Computed values

| compound | theory | remark | result |
|---|---|---|---|
| single Sn adatom on the Pd(111) surface | DFT (PBEsol) | the same calculation in r2SCAN+rVV10 missed its lab check on barriers | hopping barrier along the easiest diffusion direction 0.137 eV |
| a single Au adatom on Al(100) | RPBE | the same calculation in r2SCAN+rVV10 missed its lab check on barriers | hopping barrier along the easiest diffusion direction 0.744 eV; energy barrier for the exchange mechanism with a surface atom 0.420 eV |
| isolated aluminum adatom on the (0001) surface of titanium subjected to 3% tensile biaxial strain | r2SCAN+rVV10 | not checked against measurements | hopping barrier along the easiest diffusion direction 0.031 eV |
| isolated In adatom on clean β-Si3N4(0001) | HSE06//r2SCAN+rVV10 | the same calculation in r2SCAN+rVV10 missed its lab check on barriers; the adatom is metastable, as it's lower once it enters or rearranges the surface; the surface is metastable, as it has a lower form | hopping barrier along the easiest diffusion direction 0.693 eV |
| isolated Rh adatom on clean β-Mo2N(001) | RPBE | the same calculation in r2SCAN+rVV10 missed its lab check on barriers | hopping barrier along the easiest diffusion direction 1.085 eV; hopping diffusion barrier E_hop along the next-easiest direction after the easiest 1.117 eV |
| a single Fe adatom on Ru(0001) | DFT (PBEsol) | the same calculation in r2SCAN+rVV10 missed its lab check on barriers | hopping barrier along the easiest diffusion direction 0.305 eV |
| single H adatom on the Au(100) surface | r2SCAN+rVV10 | this method missed its lab check on barriers | hopping barrier along the easiest diffusion direction 0.251 eV |
| isolated Pb adatom on O-terminated TiN(111) (a full O monolayer in place of the next N layer) | r2SCAN+rVV10 | this method missed its lab check on barriers; an idealized termination | hopping barrier along the easiest diffusion direction 0.286 eV |
| Ti/α-Al2O3(0001) (single adatom, clean surface) | DFT (PBEsol) | the same calculation in r2SCAN+rVV10 missed its lab check on barriers | hopping barrier along the easiest diffusion direction 1.053 eV |
| a single N adatom on Nb(100) | r2SCAN+rVV10 | this method missed its lab check on barriers; the program warned about an electronic state | hopping barrier along the easiest diffusion direction 1.703 eV |
| single B adatom on the Mo(211) surface | DFT (PBEsol) | the same calculation in r2SCAN+rVV10 missed its lab check on barriers | hopping barrier along the easiest diffusion direction 0.851 eV |
| lone chromium adatom on a hexagonal BN monolayer | rev-vdW-DF2 | the same calculation in r2SCAN+rVV10 missed its lab check on barriers | hopping barrier along the easiest diffusion direction 0.012 eV |